rev-vdW-DF2 run on H transfer from adsorbed CH2CH to the Si/Ti-terminated C54-TiSi2(131) surface (unit cell with a < b < c) to give CH2C* and H* (remark: not checked against measurements) finished: reaction energy (each species adsorbed separately) = 0.22 eV
rev-vdW-DF2//r2SCAN+rVV10 run on disordered RuO2 adlayer on Ru(0001) with surface OH coverage of 3.8 per nm² (model of native RuOx on Ru), reaction OH* + aniline → NHPh* + H2O, 1.57 nm² supercell (remark: not checked against measurements; its electronic state is in doubt; one patch of a glass that a learned potential made) finished: reaction energy (from the separated reactants to the adsorbed products) = -0.69 eV, reaction energy (from the separated reactants to the separated products) = 0.13 eV, desorption energy of the gaseous product = 0.82 eV
RPBE//r2SCAN+rVV10 run on bare W(110), reaction phenol → OPh* + H* (by O-H scission), 1.13 nm² cell (remark: not checked against measurements) finished: reaction energy (from the separated reactants to the adsorbed products) = -1.95 eV
rev-vdW-DF2//r2SCAN+rVV10 run on amorphous SiO2 with 4.1 OH per nm², reaction [C2H3O2]* + Ru(EtCp)(dmpd) → dmpd* + [C2H3O2]Ru(EtCp)* (Ru(EtCp)(dmpd) = (2,4-dimethylpentadienyl)(ethylcyclopentadienyl)ruthenium) at a full inhibitor layer of acetic acid (bound by AcOH + OH* → C2H3O2* + H2O; 3.4 per nm²), 1.45 nm² cell (remark: not checked against measurements; one patch of a glass that a learned potential made; the slab has a lower form) finished: reaction energy (from the separated reactants to the adsorbed products) = 0.22 eV, reaction energy (from the separated reactants to the separated products) = 2.05 eV
optB88-vdW//rev-vdW-DF2 run on H–H bond cleavage (H2* → 2 H*) on Rh(111) at a Cp precoverage of 2.5 per nm², surface cell area 1.57 nm² (remark: not checked against measurements; an adsorbed state may be short-lived) finished: reaction energy (each species adsorbed separately) = -0.65 eV
optB88-vdW//rev-vdW-DF2 run on reaction between adsorbed Ni(acac)2 and one oxygen adatom on Ni(111) yielding surface-bound Ni(CH3C(O)CHC(CH2)O)(acac) and OH species, acac: acetylacetonate (remark: this method puts whole depositions too far uphill) finished: reaction energy (each species adsorbed separately) = -0.09 eV
r2SCAN+rVV10 run on (10-10) face of GaN with no preadsorbed species, etch step (*Cl)2(*N)GaCl → the surface without it + GaCl3(g) (GaCl3 leaving; once the site has reacted with 3 Cl2), 0.99 nm² surface cell (remark: not checked against measurements) finished: reaction energy (to the separated products) = 2.06 eV, desorption energy of the gaseous product = 3.06 eV
RPBE//rev-vdW-DF2 run on elementary step CH3NCHO* + * → CH3NCO* + H* on Cu(111) (remark: not checked against measurements) finished: reaction energy (each species adsorbed separately) = 0.91 eV
rev-vdW-DF2 run on reaction chain-C6* → 2 CCC* on Si-terminated PtSi(011) (axes b < a < c), chain-C6: a chain of bare carbon atoms (remark: not checked against measurements; the surface itself rearranges) finished: reaction energy (each species adsorbed separately) = 1.21 eV
rev-vdW-DF2 run on SiH(ads) → H(ads) + Si(ads) on Mo(110) with 14.3 Si atoms per nm² preadsorbed, surface cell area 1.12 nm² (remark: not checked against measurements; the surface itself rearranges; the layer rearranges into a higher form than its reference, and a lower one may exist) finished: reaction energy (each species adsorbed separately) = -0.25 eV
optB88-vdW//r2SCAN+rVV10 run on bare Ru(0001) surface, reaction Ru(C6H6)(chd) → C12H13Ru* + H* (by C-H scission; Ru(C6H6)(chd) = (benzene)(1,3-cyclohexadiene)ruthenium) at a full inhibitor layer of acetylacetone (enol) (bound by Hacac → C5H7O2* + ½ H2; 2.5 per nm²), less one molecule per cell,, 1.57 nm² supercell (remark: not checked against measurements; a spectator ligand has slipped on or left its metal; its electronic state is in doubt) finished: reaction energy (from the separated reactants to the adsorbed products) = -0.53 eV
optB88-vdW//rev-vdW-DF2 run on elementary step SiHOC(CF3)(CHC(CF3)(O))* → SiH* + hfac* over Ir(211), hfac: hexafluoroacetylacetonate (remark: not checked against measurements) finished: reaction energy (each species adsorbed separately) = -0.49 eV
rev-vdW-DF2 run on the reaction cyclo[C(CH2CH3)(SiI)CHCHCHCH]* → cyclo[C(CH2CH3)(Si)CHCHCHCH]* + I* on Si-terminated CoSi2(111) (remark: not checked against measurements) finished: reaction energy (each species adsorbed separately) = -0.37 eV
RPBE//r2SCAN+rVV10 run on bare monoclinic HfO2(-111), etch step F2(g) → F (on 1 Hf) + F (on 2 Hf) (F2 breaking its F-F bond), 1.31 nm² cell (remark: not checked against measurements; other bonds change too) finished: reaction energy (from the separated reactants to the product) = -2.48 eV
RPBE//rev-vdW-DF2 run on decomposition of chemisorbed or physisorbed SiF3CH3 to surface-bound SiF2CH3 and F on Ni/Si-terminated NiSi(111) (remark: not checked against measurements) finished: reaction energy (each species adsorbed separately) = -0.70 eV
r2SCAN+rVV10//rev-vdW-DF2 run on HI* + O* → OH* + I* on CoAl (110), mixed Al–Co terminated surface (remark: not checked against measurements; the slab's lower magnetic state isn't used) finished: reaction energy (each species adsorbed separately) = -1.87 eV
r2SCAN+rVV10//rev-vdW-DF2 run on CNH2_ads → CNH_ads + H_ads on aluminum-terminated Al3Ti(110) (remark: not checked against measurements) finished: reaction energy (each species adsorbed separately) = 0.16 eV
rev-vdW-DF2//r2SCAN+rVV10 run on H-terminated Si(110) (one H per top-layer Si atom), reaction Si-H* + MoO2Cl2 → Si-Cl* + MoHO2Cl, 1.25 nm² supercell (remark: not checked against measurements) finished: reaction energy (from the separated reactants to the adsorbed products) = 0.17 eV, reaction energy (from the separated reactants to the separated products) = 0.51 eV, desorption energy of the gaseous product = 0.34 eV
r2SCAN+rVV10 run on hydroxylated m-ZrO2(-111) surface (4.5 bridging OH/nm²), reaction [C5H7O2]* + MoO2Cl2 → Cl* + [C5H7O2]MoO2Cl* at a full inhibitor layer of acetylacetone (enol) (bound by Hacac + OH* → C5H7O2* + H2O; 3.0 per nm²), 1.33 nm² supercell (remark: not checked against measurements) finished: reaction energy (from the separated reactants to the adsorbed products) = -0.52 eV
HSE06-D3(BJ)//r2SCAN+rVV10 run on hydroxylated anatase TiO2(001), with 4.7 terminal OH per nm², reaction O-H* + AlMe3 → O-AlMe2* + CH4 (first ligand exchange), 1.28 nm² cell (remark: not checked against measurements; other bonds change too) finished: reaction energy (from the separated reactants to the separated products) = -2.53 eV, reaction energy (from the separated reactants to the adsorbed products, before desorption) = -2.35 eV
RPBE//rev-vdW-DF2 run on reaction H2* + Cl* → HCl* + H* on Mo/N-terminated β-Mo2N(001) (remark: not checked against measurements) finished: reaction energy (each species adsorbed separately) = 1.54 eV
rev-vdW-DF2//r2SCAN+rVV10 run on chlorine-covered germanium (111) surface, reaction Ge2H6(g) + Cl* → GeH3* + GeH3Cl(g) (exchange with a surface group; the two bonds swap partners) at a surface Ge atom, 1.25 nm² surface cell (remark: not checked against measurements) finished: reaction energy (from the separated reactants to the separated products) = -0.38 eV
r2SCAN+rVV10//rev-vdW-DF2 run on the reaction Al(CH3CH(CH2)CH3)3Cl* + Rh(CO)2* → Al(CH3CH(CH2)CH3)2Cl* + Rh(CH3CH(CH2)CH3)(CO)2* on Al/Rh-terminated RhAl(110) (remark: this method puts whole depositions too far uphill; an adsorbate has partly split) finished: reaction energy (each species adsorbed separately) = -0.76 eV
RPBE//r2SCAN+rVV10 run on bare GaN(10-10), reaction NH3(g) → NH2* + H* (dissociative adsorption; NH2 goes to the Al atom and H to the N atom) at two bonded surface atoms (bare Al and bare N), 1.32 nm² surface cell (remark: not checked against measurements; a state may be no true minimum) finished: reaction energy (from the separated reactants to the product) = -1.73 eV
RPBE//r2SCAN+rVV10 run on (110)-oriented RuAl with a clean surface, etch step HCl(g) → Cl (on 2 Ru) + H (on 2 Ru) (HCl breaking its H-Cl bond), 1.00 nm² surface cell (remark: not checked against measurements; a state may be no true minimum; its electronic state is in doubt; r2SCAN+rVV10's magnetism here may be an artefact) finished: reaction energy (from the separated reactants to the product) = -1.53 eV
r2SCAN+rVV10 run on (0001) surface of GaN, hydrogen-terminated away from the reaction site, reaction NH2* + H* → NH3(g) (recombinative desorption) at two neighbouring top atoms (In-NH2 and Ga-H), 0.75 ML H coverage, 1.05 nm² surface cell (remark: not checked against measurements; the surface rearranged as it relaxed) finished: reaction energy (to the separated products) = 2.18 eV, reaction energy (to the adsorbed products, before desorption) = 0.28 eV, desorption energy of the gaseous product = 1.90 eV
RPBE//rev-vdW-DF2 run on decomposition of surface-bound CHCHC to surface-bound CHC and CH on silicon-terminated TaSi2(10-12) (remark: not checked against measurements; the surface itself rearranges) finished: reaction energy (each species adsorbed separately) = 0.28 eV
optB88-vdW//rev-vdW-DF2 run on H transfer to the surface (Si2H6* → SiH3SiH2* + H*) on the Si-terminated (112) slab of tetragonal MoSi2 with a preadsorbed Mo layer of 19.4 atoms nm⁻², surface cell area 1.24 nm² (remark: not checked against measurements; the surface itself rearranges; the layer rearranges into a lower form than its reference; an adsorbed state may be short-lived; it may split as it lands; a pose with a barely broken bond is lower) finished: reaction energy (each species adsorbed separately) = -0.87 eV
RPBE//rev-vdW-DF2 run on dissociation of Al(N(CH3)2)2Cl* into Al(N(CH3)2)Cl* and N(CH3)2* on Al-terminated γ-TiAl(110) (remark: this method puts whole depositions too far uphill) finished: reaction energy (each species adsorbed separately) = 0.03 eV
rev-vdW-DF2 run on Sc(CH3CH(CH2)CH3)Cl2* + H* → ScCl2* + CH3CH(CH3)CH3* on the Al/Sc-terminated Al3Sc(111) surface (remark: this method puts whole depositions too far uphill) finished: reaction energy (each species adsorbed separately) = -0.03 eV
r2SCAN+rVV10 run on hydroxylated α-Al2O3(0001), with 15.3 bridging OH per nm², reaction O-H* + O-SiH2Cl* → (O)2SiH2* + HCl (later ligand exchange; following O-H* + SiH2Cl2 → O-SiH2Cl* + HCl; the grafted Si is bonded to one O of the surface), 1.37 nm² cell (remark: not checked against measurements) finished: reaction energy (to the separated products) = 0.82 eV, reaction energy (to the adsorbed products, before desorption) = 0.45 eV, desorption energy of the gaseous product = 0.37 eV
optB88-vdW//rev-vdW-DF2 run on CH3CH(CH3)NCHCH_ads → CH3C(CH3)NCHCH_ads + H_ads on silicon-terminated NiSi2(111) (remark: not checked against measurements) finished: reaction energy (each species adsorbed separately) = 0.83 eV